DFT results

cubic La<sub>4</sub>Ge<sub>3</sub> [I-43d] by PBEsol, at 300 K with vibrations -> finite-temperature volume V at 300 K (DFT-PBEsol, vibrations included) 28.30 Å³ per atom
cubic PtCdBi [F-43m] by phonons alone in PBEsol, at 300 K -> electron mean free path λ (300 K) 12.1 nm
trigonal In<sub>3</sub>AsTe<sub>2</sub>I<sub>2</sub> [P3m1] by r²SCAN+rVV10 -> CBM effective mass 0.13 m_0
cubic SrZn<sub>3</sub>P<sub>3</sub> [Pm-3n], element: Sr by a learned potential, harmonic, on a structure that the potential relaxed and DFT didn't -> lowest Γ-point optical phonon frequency from a machine-learned potential (negative if imaginary) -49 1/cm, highest Γ-point phonon frequency without LO-TO splitting (machine-learning potential) 392 1/cm, lowest phonon frequency at cell-doubling wavevectors from a machine-learning potential (negative if imaginary) -46 1/cm, imaginary soft-mode frequency from an ML potential (most negative value, 0 if none) -50 1/cm, phonon ω<sub>max</sub> (MLIP) 392 1/cm
Lu2SiCl2 [R-3m] by r²SCAN+rVV10 -> computed energy band gap 0.0 eV
hexagonal Li<sub>2</sub>Ti<sub>3</sub>CuBi<sub>3</sub> [P6<sub>3</sub>/mcm] by a learned potential, Reuss's bound at 300 K, on a structure that the potential relaxed and DFT didn't -> Reuss-averaged bulk modulus B<sub>R</sub> at 300 K (ML potential) 67.8 GPa
alpha-BeI<sub>2</sub> [Ibam] by r²SCAN+rVV10 -> E<sub>f</sub> -0.6 eV atom⁻¹ [measured: BeI2 (phase not stated): formation enthalpy = -192.5 kJ/mol (298.15 K)]
cubic CsHgCl<sub>3</sub> by HSE06 -> computed direct band gap 2.01 eV
cubic MgGaSn [F-43m] by PBEsol -> volume 25 Å³ per atom
tetragonal SrTa<sub>2</sub>Cl<sub>12</sub> [I-42d] by r²SCAN+rVV10 -> pressure derivative of the average refractive index (dn/dP) 73.67 10⁻³ per GPa, highest photoelastic stress coefficient 30.37 per TPa, maximum acousto-optical figure of merit n⁶p²/(ρv³) for longitudinal sound waves 128.3 10⁻¹⁵ s³/kg, max. Brillouin FOM (n⁷p²/ρv) 983.8 10⁻⁹ m² s/kg
tetragonal Mg<sub>2</sub>Pt<sub>2</sub>Al [I4/mmm], wavelength: 633, thickness: 10 by r2SCAN -> minimum principal-axis plasma energy ħω_p,min 4.38 eV, intermediate principal plasma energy normalized to the largest 1, reflectance R at λ = 633 nm 58 %, −ε<sub>1</sub>/ε<sub>2</sub> at 633 nm 0.32, lightness index L* 81, a* -3
monoclinic ordered BaHg<sub>0.5</sub>Zn<sub>0.5</sub>S<sub>2</sub> [P2<sub>1</sub>] by at 0 K, r²SCAN -> largest linear electro-optic coefficient at constant strain 2.07 pm/V, largest n³r at constant strain 32.1 pm/V, maximum clamped n³r/ε (ε along the applied field) 1.36 pm/V
3R delafossite YCuO<sub>2</sub>, temperature: 300 by Boltzmann equation in r²SCAN -> r²SCAN-calculated mean κ<sub>ph</sub> at 300 K 20.0 W/(m·K), worst-direction phonon thermal conductivity k<sub>ph</sub> at 300 K (Boltzmann transport, r2SCAN) 18.32 W/(m·K), r2SCAN Boltzmann-transport lattice thermal conductivity anisotropy (highest/lowest direction) at 300 K 1.27, mean relative phonon linewidth at 300 K (BTE, r2SCAN) 1.8 %, fraction of the phonon thermal conductivity carried by interband tunneling at 300 K (r2SCAN BTE) 1 %
orthorhombic KNbWO<sub>6</sub> [Ima2] by HSE06 (remark: without LO-TO splitting) -> highest phonon wavenumber at q = 0 (without LO–TO splitting) 997 1/cm
tetragonal CsBaAs [P4/nmm] by r²SCAN+rVV10 with independent particles and HSE06's gap, where absorption reaches 1 per μm (remark: 0.34 eV above the gap) -> photon energy at α = 1 × 10⁴ cm⁻¹ 1.86 eV
triclinic Sc<sub>16</sub>O<sub>21</sub> [P-1], no spin by r2SCAN -> volume 13 Å³ per atom